[SG4] Na2CaBe2F8 (space group R-3m) (remark: doubtful: it includes the strain energy of another functional's geometry): enthalpy of formation = -3.17 eV per atom
[r2SCAN] La3Ni2O6 (space group I4/mmm) (remark: doubtful: two programs disagree under PBEsol): near-Fermi-level density of states (DOS, window half-width ≈ 0.4 eV) = 0.197 states/eV per atom
[r2SCAN] Cr3FeCo4 (space group I4/mmm), (001) plane strained biaxially by +3% (remark: doubtful): net magnetization = 0.00 μB/atom
[GW (G₀W₀@HSE06)] GaAs5Se6Te3 (space group P3m1), (0001) plane strained biaxially by +3% (remark: doubtful: the result may have an error that comes from the set-up or the analysis): theoretical energy band gap = 0.56 eV